[transition-state theory on r²SCAN+rVV10] model SiOCH: methylated a-SiO₂, 2.8 Si-CH₃ nm⁻², 1.4 OH nm⁻², imidazole adsorbed, 1.45 nm² periodic slab, gas held at 10 Pa (remark: not checked against measurements; one patch of a glass that a learned potential made; the slab may have a lower form): log10 of the equilibrium fractional coverage by the intact molecule, ignoring reactions (250 °C) = -3.6